Simulation summary

We ran transition-state theory on r2SCAN+rVV10 on the etch step (*N)2(*NH)SnF + H2O(g) → (*N)2SnF(OH)···*NH2 (H2O adding across the Sn-N back bond (to *NH); Sn in place of the reacting Si atom) on NH₂/NH-terminated β-Si₃N₄(0001) (6.0 NH₂/nm², 6.0 NH/nm²) (supercell cross-section 1.50 nm²) (remark: this method missed its lab check on barriers) and found that its base-10 logarithm of the reaction rate in s⁻¹ per unoccupied site, starting from the gaseous reactant at 1 Torr and 25 °C is 1.9, its base-10 logarithm of the reaction rate in s⁻¹ per unoccupied site, starting from the gaseous reactant at 1 Torr and 250 °C is 1.7, its base-10 logarithm of the reaction rate in s⁻¹ per unoccupied site, starting from the gaseous reactant at 1 Torr and 600 °C is 1.7, its base-10 logarithm of the first-order rate constant in s⁻¹ for reaction of the adsorbed reactant at 25 °C is 5.0, its base-10 logarithm of the first-order rate constant in s⁻¹ for reaction of the adsorbed reactant at 250 °C is 8.6 and its base-10 logarithm of the first-order rate constant in s⁻¹ for reaction of the adsorbed reactant at 600 °C is 10.5.

We ran transition-state theory on RPBE//r2SCAN+rVV10 on the reaction SiHCl3(g) → SiHCl2* + Cl* (dissociative adsorption) at the two atoms of one dimer (bare Si and bare Si) on hydrogen-covered Si₀.₇₅Ge₀.₂₅ (001) surface with 2×1 periodicity, apart from the reaction site, with in-plane lattice constrained to silicon (ε = −1.0%) (periodic surface cell, 2.36 nm²) (remark: r2SCAN+rVV10 missed its lab check on barriers; one random arrangement of the alloy) and found that its log₁₀ of the rate of crossing the barrier from the gas, per free site, in s⁻¹, at p = 1 Torr and T = 400 °C is -3.0, its log₁₀ of the rate of crossing the barrier from the gas, per free site, in s⁻¹, at p = 1 Torr and T = 600 °C is -2.0, its log₁₀ of the rate of crossing the barrier from the gas, per free site, in s⁻¹, at p = 1 Torr and T = 800 °C is -1.3 and its log₁₀ of the rate of crossing the barrier from the gas, per free site, in s⁻¹, at p = 1 Torr and T = 1000 °C is -0.8.

We ran transition-state theory on RPBE//r2SCAN+rVV10 on the etch step (*C)3SiH + CH3(g) → (*C)3Si• + CH4(g) (CH3• taking H) on H-terminated 4H-SiC(0001) (one H per surface Si atom) (supercell cross-section 0.98 nm²) (remark: r2SCAN+rVV10 missed its lab check on barriers; on the hexagonally stacked one of this polytype's two terraces; semilocal DFT tends to lower or remove radicals' barriers) and found that its base-10 logarithm of the reaction rate in s⁻¹ per unoccupied site, starting from the gaseous reactant at 1 Torr and 25 °C is 0.6, its base-10 logarithm of the reaction rate in s⁻¹ per unoccupied site, starting from the gaseous reactant at 1 Torr and 250 °C is 2.3 and its base-10 logarithm of the reaction rate in s⁻¹ per unoccupied site, starting from the gaseous reactant at 1 Torr and 600 °C is 3.3.

When the etch step (*Si)2(*SiCl)SiCl + HCl(g) → (*Si)2SiCl2 + *SiHCl (HCl breaking the Si-Si dimer bond; biaxially strained by +2%) on Si(100)-(2×1), with one Cl on each dimer atom (1.23 nm² cell) is calculated with transition-state theory on r2SCAN+rVV10 (remark: this method missed its lab check on barriers; a lower path may exist), the base-10 logarithm of the reaction rate in s⁻¹ per unoccupied site, starting from the gaseous reactant at 1 Torr and 25 °C is -21.1, the base-10 logarithm of the reaction rate in s⁻¹ per unoccupied site, starting from the gaseous reactant at 1 Torr and 250 °C is -10.9, the base-10 logarithm of the reaction rate in s⁻¹ per unoccupied site, starting from the gaseous reactant at 1 Torr and 600 °C is -5.3, the base-10 logarithm of the first-order rate constant in s⁻¹ for reaction of the adsorbed reactant at 25 °C is -15.1 and the base-10 logarithm of the first-order rate constant in s⁻¹ for reaction of the adsorbed reactant at 250 °C is -4.2.

We ran transition-state theory on r2SCAN+rVV10 on the etch step *HfF5 + HCl(g) → *HfF5-Cl + H (on 1 O) (HCl splitting its H-Cl bond) on non-crystalline HfO₂ with 6.7 F atoms per square nanometre (at a site where one Hf atom starts bonded to F at 1.89, F at 2.06, F at 2.09, F at 2.15, F at 2.16, O at 1.96 Å, 1.19 nm² cell) (remark: not checked against measurements; one patch of a glass that a learned potential made; one site of one small amorphous model; the surface is metastable, as it has a lower form) and found that its log10 of the rate per vacant site in s⁻¹ for barrier crossing from the gas phase, 1 Torr and 25 °C is 3.8, its log10 of the rate per vacant site in s⁻¹ for barrier crossing from the gas phase, 1 Torr and 250 °C is 3.1, its log10 of the rate per vacant site in s⁻¹ for barrier crossing from the gas phase, 1 Torr and 600 °C is 2.9, its log10 of the first-order rate constant in s⁻¹ for reaction of the adsorbed reactant at 25 °C is 7.0, its log10 of the first-order rate constant in s⁻¹ for reaction of the adsorbed reactant at 250 °C is 8.9 and its log10 of the first-order rate constant in s⁻¹ for reaction of the adsorbed reactant at 600 °C is 9.9.

When the reaction O-MoCl4* + NH3 → O-MoCl3(NH2)* + HCl (co-reactant's ligand exchange; following O-H* + MoCl5 → O-MoCl4* + HCl; the grafted Mo is bonded to one O of the surface) on α-cristobalite SiO₂(101) surface with a single-silanol density of 4.9 nm⁻² (periodic surface cell, 1.63 nm²) is calculated with transition-state theory on HSE06-D3(BJ)//r2SCAN+rVV10 with a CCSD(T) cluster correction (remark: r2SCAN+rVV10 missed its lab check on barriers; the products lie above the transition state), the log₁₀ of the rate of crossing the barrier from the gas, per free site, in s⁻¹, at p = 1 Torr and T = 400 °C is 3.7, the log₁₀ of the first-order rate constant for reaction from the adsorbed state, in s⁻¹, at 100 °C is -2.7, the log₁₀ of the first-order rate constant for reaction from the adsorbed state, in s⁻¹, at 200 °C is 0.8, the log₁₀ of the first-order rate constant for reaction from the adsorbed state, in s⁻¹, at 300 °C is 3.1 and the log₁₀ of the first-order rate constant for reaction from the adsorbed state, in s⁻¹, at 400 °C is 4.7.

When the reaction Si2H6(g) → Si2H5* + H* (dissociative adsorption) at the two atoms of one dimer (bare Ge and bare Ge) on unpassivated, adsorbate-free Si(001) surface, 2×1 (periodic surface cell, 2.36 nm²) is calculated with transition-state theory on RPBE//r2SCAN+rVV10 (remark: r2SCAN+rVV10 missed its lab check on barriers), the log₁₀ of the rate of crossing the barrier from the gas, per free site, in s⁻¹, at p = 1 Torr and T = 400 °C is -3.5, the log₁₀ of the rate of crossing the barrier from the gas, per free site, in s⁻¹, at p = 1 Torr and T = 600 °C is -2.3, the log₁₀ of the rate of crossing the barrier from the gas, per free site, in s⁻¹, at p = 1 Torr and T = 800 °C is -1.5 and the log₁₀ of the rate of crossing the barrier from the gas, per free site, in s⁻¹, at p = 1 Torr and T = 1000 °C is -0.9.

When the etch step (*Ge)3GeH + H2(g) → (*Ge)2GeH2 + *GeH (H2 breaking the Ge-Ge back bond) on H/Ge(111) at a coverage of one H on every top-layer Ge atom (supercell cross-section 1.25 nm²) is calculated with transition-state theory on RPBE//r2SCAN+rVV10 (remark: r2SCAN+rVV10 missed its lab check on barriers), the base-10 logarithm of the reaction rate in s⁻¹ per unoccupied site, starting from the gaseous reactant at 1 Torr and 25 °C is -43.7, the base-10 logarithm of the reaction rate in s⁻¹ per unoccupied site, starting from the gaseous reactant at 1 Torr and 250 °C is -23.0 and the base-10 logarithm of the reaction rate in s⁻¹ per unoccupied site, starting from the gaseous reactant at 1 Torr and 600 °C is -11.9.

We ran transition-state theory on RPBE//r2SCAN+rVV10 on the etch step *Ga + *OH + HCl(g) → *Ga-Cl + H2O(g) (HCl turning OH into H2O) on (0001)-oriented GaN whose top Ga sites are 75% OH-covered and otherwise H₂O-covered (1.05 nm^2 surface supercell) (remark: not checked against measurements; a higher saddle may lie on the way; other bonds change too; the polar slab has an unscreened field; the products lie above the transition state; the saddle covers only a later part of the step; the saddle may be that of another motion; the surface is metastable, as it has a lower form) and found that its log10 of the rate per vacant site in s⁻¹ for barrier crossing from the gas phase, 1 Torr and 250 °C is -1.4 and its log10 of the rate per vacant site in s⁻¹ for barrier crossing from the gas phase, 1 Torr and 600 °C is -0.5.

We ran transition-state theory on rev-vdW-DF2//r2SCAN+rVV10 on the reaction Si2H6(g) → SiH3* + SiH3* (dissociative adsorption) at the two atoms of one dimer (bare Si and bare Si) on H-terminated Si(001)-(2×1) apart from the reaction site, with one subsurface As atom directly below the reaction site (periodic surface cell, 2.36 nm²) (remark: r2SCAN+rVV10 missed its lab check on barriers; a lower path may exist) and found that its log₁₀ of the rate of crossing the barrier from the gas, per free site, in s⁻¹, at p = 1 Torr and T = 400 °C is -3.7, its log₁₀ of the rate of crossing the barrier from the gas, per free site, in s⁻¹, at p = 1 Torr and T = 600 °C is -2.2, its log₁₀ of the rate of crossing the barrier from the gas, per free site, in s⁻¹, at p = 1 Torr and T = 800 °C is -1.2, its log₁₀ of the rate of crossing the barrier from the gas, per free site, in s⁻¹, at p = 1 Torr and T = 1000 °C is -0.5, its log₁₀ of the first-order rate constant for reaction from the adsorbed state, in s⁻¹, at 400 °C is 3.9 and its log₁₀ of the first-order rate constant for reaction from the adsorbed state, in s⁻¹, at 600 °C is 5.9.

When the reaction O-TiCl3* + H2O → O-TiCl2(OH)* + HCl (co-reactant's ligand exchange; following O-H* + TiCl4 → O-TiCl3* + HCl; the grafted Ti is bonded to one O and one OH of the surface) on anatase TiO₂(001) with a terminal hydroxyl coverage of 4.7 OH/nm² (periodic surface cell, 1.28 nm²) is calculated with transition-state theory on ωB97M-V//r2SCAN+rVV10 (remark: r2SCAN+rVV10 missed its lab check on barriers; a higher saddle may lie on the way; the barrier may be largely the molecule's release from another site), the log₁₀ of the rate of crossing the barrier from the gas, per free site, in s⁻¹, at p = 1 Torr and T = 200 °C is 1.4, the log₁₀ of the rate of crossing the barrier from the gas, per free site, in s⁻¹, at p = 1 Torr and T = 300 °C is 1.5, the log₁₀ of the rate of crossing the barrier from the gas, per free site, in s⁻¹, at p = 1 Torr and T = 400 °C is 1.6, the log₁₀ of the first-order rate constant for reaction from the adsorbed state, in s⁻¹, at 100 °C is -0.5, the log₁₀ of the first-order rate constant for reaction from the adsorbed state, in s⁻¹, at 200 °C is 2.2 and the log₁₀ of the first-order rate constant for reaction from the adsorbed state, in s⁻¹, at 300 °C is 3.9.

When the ligand transfer F* + HCl → Cl* + HF, which hands Cl to a top Al atom (originally bonded to 5 F) on (11-20) facet of α-AlF₃ (1.39 nm^2 surface supercell) is calculated with transition-state theory on HSE06-D3(BJ)//r2SCAN+rVV10 (remark: r2SCAN+rVV10 missed its lab check on barriers; a lower path may exist; the products lie above the transition state), the log10 of the rate per vacant site in s⁻¹ for barrier crossing from the gas phase, 1 Torr and 350 °C is 4.5, the log10 of the first-order rate constant in s⁻¹ for reaction of the adsorbed reactant at 150 °C is 7.8, the log10 of the first-order rate constant in s⁻¹ for reaction of the adsorbed reactant at 250 °C is 8.8 and the log10 of the first-order rate constant in s⁻¹ for reaction of the adsorbed reactant at 350 °C is 9.5.